Simulation summary

Calculations on LaNiO4 (P-1) (+1% uniaxial strain along [001]) with HSE06 yield a largest atomic spin magnetic moment of 0.894 μB, a total energy per atom referenced to zero strain of 0.480 meV atom⁻¹ and a uniaxial stress (+ tensile, − compressive) of 1.278 GPa.

With PBEsol0, we obtain for LiFeF6 (R-3, No. 148) (under +5.4% shear between [0001] and [11-20]) a largest atomic spin magnetic moment of 2.549 μB, a total energy per atom referenced to zero strain of 1.993 meV atom⁻¹ and a σ_shear of 1.000 GPa.

With LDA, we obtain for NaLi2MoF6 (R-3) (+3% uniaxial strain along [0001], other dimensions held) a largest atomic spin magnetic moment of 2.506 μB.

Calculations on KCoO2 (P4/nmm, No. 129) (+2% biaxial (001) strain at constant perpendicular cell length) with r2SCAN (remark: not the ground state) yield a largest atomic spin magnetic moment of 2.798 μB, a total energy per atom referenced to zero strain of 7.683 meV atom⁻¹ and a half-trace of the in-plane stress tensor (compression negative) of 4.097 GPa.

With PBEsol+SOC, we obtain for magnetite (Fe3O4) (Fd-3m) (remark: doubtful: the run may have ended in a false, metastable or unconverged electronic or spin state) a largest atomic spin magnetic moment of 3.749 μB. As measured, it has an ordered moment of 3.7 μB (powder, for Fe, 298 K, B (octahedral) site, room temperature uncertain).

Calculations on ScVO3 (R3c, No. 161) with HSE06 yield a largest atomic spin magnetic moment of 1.649 μB and an excess enthalpy over a mechanical mixture of R-3c V2O3 and R-3c Sc2O3 of 4.299 meV atom⁻¹.

With r2SCAN, we obtain for CuSO4 (I-4, No. 82) a largest atomic spin magnetic moment of 0.718 μB. Experimentally, CuSO4 (CuSO4 type, Pnma) has an ordered moment of 0.8 μB (for Cu, neutron diffraction).

With PBEsol+U+D4, we obtain for GdAlO3 (R-3c, No. 167) a largest atomic spin magnetic moment of 6.852 μB. When GdAlO3 (Pnma) is measured, the ordered moment is 6.1 μB (for Gd, below 0.83 of the Néel temperature, neutron diffraction).

Calculations on AgErS2 (R-3m) (on the lattice of KErS2) with optB86b-vdW+U yield a largest atomic spin magnetic moment of 2.915 μB.

With HISS, we obtain for MgMn2HgTe4 (Pm, No. 6) (remark: not the ground state) a largest atomic spin magnetic moment of 4.705 μB.

With r2SCAN+rVV10, we obtain for Ba2V3O9 (P21, No. 4) (biaxial ε_∥ = -1%, (001) plane) a largest atomic spin magnetic moment of 0.767 μB, a total energy per atom referenced to zero strain of 1.174 meV atom⁻¹ and a half-trace of the in-plane stress tensor (compression negative) of -1.292 GPa.

Calculations on MnHfF6 (R-3, No. 148) with AM05 yield a largest atomic spin magnetic moment of 4.624 μB.